DFT results

compound	symmetry	system	theory	remark	result
Si (silicon)	#227	O_i at the undissociated 60° dislocation core, Burgers vector 1/2⟨110⟩, line along ⟨110⟩, glide plane (111), core structure: glide set, with a 5/7 ring and its core atoms paired along the line, one defect per 15.4 Å of line	DFT (r2SCAN)	-	shortest interatomic distance from O in the bulk crystal (charge state 0) 1.61 angstrom; q_Löwdin(O), bulk, defect charge 0 -0.81 e; V_rel in bulk (charge state 0) 12.3 Å3
adsorbate-free cubic-phase TaN(100) with structural distortion	-	I atom (in H2ISi; bonded to Si, and to Ta of the surface) of reacted SiH2I2 (split into H2ISi (on Ta) and I (on Ta)), adsorbed at a surface density of 0.65 × 10¹⁴ per cm²	r2SCAN ΔSCF on r2SCAN+rVV10 geometries	not checked against measurements; the thin slab distorts; the surface is metastable, as it has a lower form; the slab is probably too thin, so it may be 0.4 eV off; other products may be lower	BE(I 3d5/2) + Φ(adsorbate-free surface) − BE(I 3d5/2, I bonded to Si in SiH2I2 gas) -2.98 eV; initial-state I 3d5/2 chemical shift referenced to Si-bonded I in the free SiH2I2 molecule, after adding the surface's pre-adsorption work function -0.72 eV; final-state contribution to the I 3d5/2 core-level shift relative to I bonded to Si in gas-phase SiH2I2, with the work function of the adsorbate-free surface added -2.26 eV
amorphous phase of In-Ga-Zn-O with 4:1:1 cation stoichiometry	-	Ga atom (bonded to 5 O; 3.41 Å from the defect) at an O vacancy holding one H (charge -1; as H on metal; the missing O was bonded to 2 In and 2 Ga; nearest metals Ga at 1.8 Å, Ga at 2.2 Å, In at 2.3 Å, In at 2.3 Å and Ga at 3.4 Å)	HSE06 on r2SCAN geometries	such values missed their lab check; a learned potential made the glass; the structure isn't a minimum in HSE06; it may ionize in a larger cell; metals trap two of the electrons, and in HSE06 such forms are almost never as stable as charge +1	nuclear quadrupole coupling constant C_Q of ⁷¹Ga 14.9 MHz
the gas-phase dissociative ionization e⁻ + GaH(OtBu) → Ga(OtBu) + H⁺ + 2 e⁻	-	-	B2GP-PLYP-D3(BJ)//ωB97X-D3(BJ)	not checked against measurements	thermochemical threshold Eth(0 K) 14.56 eV
gas-phase reaction HfCp(OtBu)3 → HfCp(OH)(OtBu)2 + Me2C=CH2	-	-	transition-state theory on PBE0-D3(BJ)	not checked against measurements	log10 of the first-order rate coefficient at the high-pressure limit, in s⁻¹, at 200 °C -14.5; log10 of the first-order rate coefficient at the high-pressure limit, in s⁻¹, at 300 °C -9.7; log10 of the first-order rate coefficient at the high-pressure limit, in s⁻¹, at 400 °C -6.4
α-cristobalite SiO2(101) with 4.9 single silanols per nm²	-	reaction O-H* + SiMe3Cl → O-SiMe3* + HCl (first ligand exchange), 1.63 nm² cell	transition-state theory on HSE06-D3(BJ)//r2SCAN+rVV10	r2SCAN+rVV10 missed its lab check on barriers	log10 r (r in s⁻¹ per free site), from the gas phase at 1 Torr and 100 °C -6.5; log10 r (r in s⁻¹ per free site), from the gas phase at 1 Torr and 200 °C -5.1; log10 r (r in s⁻¹ per free site), from the gas phase at 1 Torr and 300 °C -4.1; log10 r (r in s⁻¹ per free site), from the gas phase at 1 Torr and 400 °C -3.4; log k (base 10, s⁻¹) referenced to the adsorbed state, T = 100 °C -3.1; log k (base 10, s⁻¹) referenced to the adsorbed state, T = 200 °C 0.0
amorphous In-Ga-O with In:Ga = 3:1	-	O atom (bonded to 2 In and 1 Ga; 3.43 Å from the defect) at an O vacancy holding one H (charge +1; as H on metal; the missing O was bonded to 1 In and 2 Ga; nearest metals Ga at 2.1 Å, In at 2.3 Å, Ga at 2.7 Å, Ga at 3.3 Å and In at 3.5 Å)	DFT (r2SCAN)	such values missed their lab check; a learned potential made the glass	C_Q (e²qQ/h) of ¹⁷O 5.80 MHz; quadrupolar asymmetry parameter ηQ 0.67
the reaction CH3C(O)CHC(O)O* → CH3C(CH)O* + CO2* on Cu(111)	-	-	harmonic transition-state theory on optB88-vdW//rev-vdW-DF2	the same calculation in rev-vdW-DF2 missed its lab check on barriers	base-10 logarithm of the forward reaction rate constant in s⁻¹ at 200 °C 5.8; base-10 logarithm of the forward reaction rate constant in s⁻¹ at 300 °C 7.2; base-10 logarithm of the forward reaction rate constant in s⁻¹ at 400 °C 8.2; lg(k_rev/s⁻¹) at 300 °C, site-normalised, unit coverages 5.7
amorphous HfO2 with 6.7 OH per nm²	-	reaction O-H* + HfCp(NMe2)3 → O-Hf(NMe2)3* + CpH (HfCp(NMe2)3 = (cyclopentadienyl)tris(dimethylamido)hafnium), 1.19 nm² cell, gas at 10 Pa	transition-state theory on optB88-vdW//r2SCAN+rVV10	r2SCAN+rVV10 missed its lab check on sticking probabilities; a higher saddle may lie on the way; crowded by its periodic images; includes a rearrangement of the surface; one patch of a glass that a learned potential made; other bonds change too; with estimated vibrations	log10 of the rate constant from the adsorbed state in s⁻¹ at 250 °C 3.5
180° DW on (010) in o-Hf0.889La0.056Ta0.056O2 (Pca21)	-	no phase flip of the tetragonal pattern, polar layers coincident across the wall, a single random decoration of 216 lattice sites	PBEsol on r2SCAN+rVV10 geometries	not checked against measurements; a layer may have turned towards the monoclinic phase	areal energy density of the domain wall 303 mJ/m²
clean (100) surface of TiN	-	O atom (bonded to Mo, and to Ti of the surface; one of 2 alike) of intact adsorbed MoO2Cl2, adsorbed at a surface density of 0.86 × 10¹⁴ per cm²	r2SCAN ΔSCF on r2SCAN+rVV10 geometries	its lab check passed, but had no case like this	binding energy Eb of the oxygen 1s level with respect to the Fermi energy after calibration to one experimental line 529.84 eV
amorphous phase of In-Ga-Zn-O with 5:1:3 cation stoichiometry	-	O atom (bonded to 1 In, 1 Ga and 1 Zn; 2.48 Å from the defect) at interstitial H (charge -1; as H on metal; nearest metals In at 1.9 Å, In at 2.1 Å, Ga at 2.2 Å, Zn at 3.0 Å and Zn at 3.1 Å)	LAK on r2SCAN geometries	such values missed their lab check; a learned potential made the glass; usually not the lowest form at this charge	C_Q (e²qQ/h) of ¹⁷O 3.91 MHz
C vacancy near the interface of SiO2 on 4H-SiC(11-20)	-	on the 4H-SiC side, 3.8 Å from interface 2, site with 4 Si nearest neighbors	TASK	one site in one model; a metastable level in HSE06; a nearby site is lower; a lower state of another sort isn't counted; includes a wider rearrangement of the stack; the same calculation in HSE06 missed its lab check	Et − Ev (+1/0), 4H-SiC 0.44 eV
a-InGaZnO4 at a low density of 5.24 g/cm³	-	O atom (bonded to 1 In, 1 Ga and 2 Zn at 1.86 to 2.22 Å), defect-free quenched configuration #2	HSE06 on r2SCAN geometries	such values missed their lab check; a learned potential made the glass	C_Q (e²qQ/h) of ¹⁷O -3.76 MHz
P4mm PbZr0.5Ti0.5O3(001) slab between two MoO2-terminated SrMoO3(001) electrodes held at the same potential	-	17 cation planes thick, ending in PbO, ordered alloy, cubic perovskite SrMoO3 strained to fit the film, abrupt single-domain model	LDA on r2SCAN+rVV10 geometries	the same calculation in r2SCAN+rVV10 missed its lab check; sensitive to spin; carriers spilled into the film in r2SCAN+rVV10, so barriers and fields reflect a pinned band edge, not the interface; includes any change in the interface's bonding	n-type SBH difference between polarization states (away from minus toward the electrode) 0.97 eV
N_O defect in a-In-Zn-O (In/Zn = 1/2)	-	at the oxygen site with four indium nearest neighbours at 2.11, 2.13, 2.26 and 2.32 Å prior to defect formation	DD-PBE0	a learned potential made the glass; not checked against measurements, and a related check on crystals missed; a single hole may be bound too weakly; one site in one model	(0/1−) charge transition level below the CBM 1.53 eV; (0/1−) charge transition level above the VBM 1.20 eV
polar orthorhombic (Pca21) HfO2 with Y on 6.25% of the cation sites and F on 3.12% of the anion sites	-	stress-free, one quasi-random Hf30Y2O62F2 cell, single domain, axis 1 the long one and 3 along the polarization as counted from fluorite	r2SCAN+rVV10	not checked against measurements	e33 -1.37 C m⁻²; e31 -1.50 C m⁻²; e32 -1.41 C m⁻²; e15 -0.24 C m⁻²; e24 0.62 C m⁻²
w-indium nitride	-	Mg_In, defect charge of -1	HSE06 (partly with r2SCAN force constants) + T-matrix	not checked against measurements; the defect's scattering is probably a little low; a weak resonance can come from the cell's size	resonance frequency for phonon scattering 5.2 THz
reaction CHF2Br(g) → CF2Br(g) + H(g)	-	-	B2GP-PLYP-D3(BJ)//ωB97X-D3(BJ)	not checked against measurements	D_0 4.17 eV
wurtzite AlN with Si on 4.17% of the cation sites and C on 4.17% of the anion sites	-	fully relaxed, single Al46Si2C2N46 SQS	DFT (PBEsol)	not checked against measurements	cell length a 3.113 angstrom; cell parameter c 4.984 angstrom
Y,Ta:Hf0.5Zr0.5O2, orthorhombic Pbcn, 3.12% Y + 3.12% Ta on cation sites	-	fully relaxed, single Hf15Zr15YTaO64 SQS	r2SCAN+rVV10	not checked against measurements	pseudocubic short-axis length 4.960 angstrom; intermediate pseudocubic lattice constant 5.206 angstrom; long-axis lattice parameter of the pseudocubic cell 5.689 angstrom
the gas-phase reaction Li(OtBu) → Li(OH) + Me2C=CH2	-	-	r2SCAN-D4//PBE0-D3(BJ)	not checked against measurements	enthalpy of activation at 298 K (one step) 235.3 kJ mol⁻¹
reaction N2H4* → 2 NH2* on Ru(0001) precovered with 1.3 PhEt per nm²	-	1.59 nm² cell, PhEt: ethylbenzene	r2SCAN+rVV10//rev-vdW-DF2	the same calculation in rev-vdW-DF2 missed its lab check on clean surfaces' barriers; any barrier to entering the layer is left out	apparent activation energy relative to the gas-phase reactant -1.09 eV
Ca and Si co-doped wurtzite AlN (8.33% and 8.33% of cation sites, respectively)	-	film orientation (0001), 0% biaxial strain, single quasi-random Al40Ca4Si4N48 supercell, mono-domain	DFT (LDA)	not checked against measurements	e33 1.67 C m⁻²; e31 -0.59 C m⁻²; e15 -0.42 C m⁻²; e31,eff of a substrate-clamped thin film -1.19 C m⁻²